Simulation summary

We ran DFT-r2SCAN on Au2InBi (Pm) and found that its Bi quadrupolar coupling magnitude is 29.0 MHz and its highest Bi NQR frequency is 4.63 MHz.